Simulation summary

DFT-HSE06 predicts that a (101) surface slab of Ag2AuMg3 (around 9 Å thick, {310} surface in the parent cubic setting, substitutional Cd on the outermost Ag sites) has a computed E_g of 0.00 eV.